Calculations on Ba6Sr2Ca (P21/m) with r²SCAN (remark: metallic, and in good metals electrons carry most of the heat) yield a B/G ratio of 1.48, a longitudinal speed of sound of 2.46 km/s, a sound velocity v_T (shear mode) of 1.47 km/s, an average sound velocity of 1.63 km/s, a Debye temperature θ_D of 123 K and a κ_L,min of 0.19 W/(m K). With r²SCAN, we obtain for AgBO2 (Cc) a B/G ratio of 2.22, a longitudinal speed of sound of 3.00 km/s, a sound velocity v_T (shear mode) of 1.59 km/s, an average sound velocity of 1.78 km/s, a Debye temperature θ_D of 218 K and a κ_L,min of 0.58 W/(m K). With r²SCAN, we obtain for BaCu2Si2 (Cmcm) (remark: metallic, and in good metals electrons carry most of the heat) a B/G ratio of 2.49, a longitudinal speed of sound of 4.19 km/s, a sound velocity v_T (shear mode) of 2.14 km/s, an average sound velocity of 2.40 km/s, a Debye temperature θ_D of 260 K and a κ_L,min of 0.62 W/(m K). With r²SCAN, we obtain for Y6CoRh5 (Cmmm) (remark: metallic, and in good metals electrons carry most of the heat) a B/G ratio of 2.52, a longitudinal speed of sound of 4.63 km/s, a sound velocity v_T (shear mode) of 2.36 km/s, an average sound velocity of 2.64 km/s, a Debye temperature θ_D of 291 K and a κ_L,min of 0.71 W/(m K). With r²SCAN, we obtain for Ca2Pd4GaGe3 (P-4m2) (remark: metallic, and in good metals electrons carry most of the heat) a B/G ratio of 3.94, a longitudinal speed of sound of 4.35 km/s, a sound velocity v_T (shear mode) of 1.90 km/s, an average sound velocity of 2.14 km/s, a Debye temperature θ_D of 240 K and a κ_L,min of 0.64 W/(m K). Calculations on NiTiSnS3 (P2_1/m) with r²SCAN yield a B/G ratio of 1.80, a longitudinal speed of sound of 3.56 km/s, a sound velocity v_T (shear mode) of 2.01 km/s, an average sound velocity of 2.24 km/s, a Debye temperature θ_D of 250 K and a κ_L,min of 0.59 W/(m K). With r²SCAN+U, we obtain for Sr6Mn5O15 (R32) a B/G ratio of 2.02, a longitudinal speed of sound of 5.97 km/s, a sound velocity v_T (shear mode) of 3.26 km/s, an average sound velocity of 3.64 km/s, a Debye temperature θ_D of 462 K and a κ_L,min of 1.3 W/(m K). With r²SCAN, we obtain for eulytite (Bi4Si3O12) a B/G ratio of 1.17, a longitudinal speed of sound of 4.55 km/s, a sound velocity v_T (shear mode) of 2.87 km/s, an average sound velocity of 3.16 km/s, a Debye temperature θ_D of 387 K and a κ_L,min of 0.97 W/(m K). With r²SCAN, we obtain for Co10AlB3 (Fm-3m) (remark: metallic, and in good metals electrons carry most of the heat) a B/G ratio of 2.71, a longitudinal speed of sound of 6.54 km/s, a sound velocity v_T (shear mode) of 3.25 km/s, an average sound velocity of 3.65 km/s, a Debye temperature θ_D of 507 K and a κ_L,min of 1.6 W/(m K). Calculations on Ba2Fe3HP6O22 (P-1) with r²SCAN+U yield a B/G ratio of 1.86, a longitudinal speed of sound of 5.91 km/s, a sound velocity v_T (shear mode) of 3.31 km/s, an average sound velocity of 3.68 km/s, a Debye temperature θ_D of 468 K and a κ_L,min of 1.3 W/(m K). Calculations on Co16Ni13 (I-43m) with r²SCAN (remark: metallic, and in good metals electrons carry most of the heat) yield a B/G ratio of 3.36, a longitudinal speed of sound of 5.70 km/s, a sound velocity v_T (shear mode) of 2.63 km/s, an average sound velocity of 2.96 km/s, a Debye temperature θ_D of 399 K and a κ_L,min of 1.2 W/(m K). Calculations on BaCr(BO3)2 (P-1) with r²SCAN+U yield a B/G ratio of 2.50, a longitudinal speed of sound of 6.08 km/s, a sound velocity v_T (shear mode) of 3.10 km/s, an average sound velocity of 3.48 km/s, a Debye temperature θ_D of 454 K and a κ_L,min of 1.3 W/(m K). With r²SCAN, we obtain for Cu2CdGeSeS3 (Cm) a B/G ratio of 2.59, a longitudinal speed of sound of 4.76 km/s, a sound velocity v_T (shear mode) of 2.40 km/s, an average sound velocity of 2.69 km/s, a Debye temperature θ_D of 293 K and a κ_L,min of 0.71 W/(m K). Calculations on Sr4Hf3O10 (I4/mmm) with r²SCAN yield a B/G ratio of 1.68, a longitudinal speed of sound of 6.24 km/s, a sound velocity v_T (shear mode) of 3.60 km/s, an average sound velocity of 3.99 km/s, a Debye temperature θ_D of 488 K and a κ_L,min of 1.3 W/(m K). Calculations on Hf3SiN (Cmcm) with r²SCAN (remark: metallic, and in good metals electrons carry most of the heat) yield a B/G ratio of 1.68, a longitudinal speed of sound of 5.24 km/s, a sound velocity v_T (shear mode) of 3.02 km/s, an average sound velocity of 3.35 km/s, a Debye temperature θ_D of 398 K and a κ_L,min of 1.0 W/(m K). With r²SCAN, we obtain for CaCu4ZnGa2 (R-3m) (remark: metallic, and in good metals electrons carry most of the heat) a B/G ratio of 2.93, a longitudinal speed of sound of 4.22 km/s, a sound velocity v_T (shear mode) of 2.05 km/s, an average sound velocity of 2.30 km/s, a Debye temperature θ_D of 273 K and a κ_L,min of 0.74 W/(m K). Calculations on ordered Ni3Sn0.75Si0.25 (P4/mmm) with r²SCAN (remark: metallic, and in good metals electrons carry most of the heat) yield a B/G ratio of 2.13, a longitudinal speed of sound of 5.83 km/s, a sound velocity v_T (shear mode) of 3.14 km/s, an average sound velocity of 3.50 km/s, a Debye temperature θ_D of 455 K and a κ_L,min of 1.3 W/(m K). With r²SCAN, we obtain for V2N (Pbcn) (remark: metallic, and in good metals electrons carry most of the heat) a B/G ratio of 1.84, a longitudinal speed of sound of 8.89 km/s, a sound velocity v_T (shear mode) of 4.99 km/s, an average sound velocity of 5.55 km/s, a Debye temperature θ_D of 760 K and a κ_L,min of 2.2 W/(m K). Calculations on La3RhAl3Si2 (P-62m) with r²SCAN (remark: metallic, and in good metals electrons carry most of the heat) yield a B/G ratio of 1.76, a longitudinal speed of sound of 5.09 km/s, a sound velocity v_T (shear mode) of 2.90 km/s, an average sound velocity of 3.22 km/s, a Debye temperature θ_D of 341 K and a κ_L,min of 0.77 W/(m K). Calculations on Gd4Zr3O12 (P-1) with r²SCAN yield a B/G ratio of 2.14, a longitudinal speed of sound of 6.21 km/s, a sound velocity v_T (shear mode) of 3.33 km/s, an average sound velocity of 3.72 km/s, a Debye temperature θ_D of 463 K and a κ_L,min of 1.3 W/(m K). Calculations on Sc2Fe2Ge2C (C2/m) with r²SCAN (remark: metallic, and in good metals electrons carry most of the heat) yield a B/G ratio of 1.82, a longitudinal speed of sound of 6.05 km/s, a sound velocity v_T (shear mode) of 3.41 km/s, an average sound velocity of 3.79 km/s, a Debye temperature θ_D of 460 K and a κ_L,min of 1.2 W/(m K). With r²SCAN, we obtain for CoAs2 (P21/c) a B/G ratio of 1.35, a longitudinal speed of sound of 6.11 km/s, a sound velocity v_T (shear mode) of 3.72 km/s, an average sound velocity of 4.11 km/s, a Debye temperature θ_D of 493 K and a κ_L,min of 1.2 W/(m K). Calculations on ordered MnSb0.5As0.5 (P-6m2) with r²SCAN (remark: metallic, and in good metals electrons carry most of the heat) yield a B/G ratio of 1.70, a longitudinal speed of sound of 3.98 km/s, a sound velocity v_T (shear mode) of 2.28 km/s, an average sound velocity of 2.54 km/s, a Debye temperature θ_D of 280 K and a κ_L,min of 0.65 W/(m K). Calculations on Sr2Rh3PdAs4 (P-4m2) with r²SCAN (remark: metallic, and in good metals electrons carry most of the heat) yield a B/G ratio of 3.14, a longitudinal speed of sound of 4.55 km/s, a sound velocity v_T (shear mode) of 2.15 km/s, an average sound velocity of 2.42 km/s, a Debye temperature θ_D of 270 K and a κ_L,min of 0.69 W/(m K).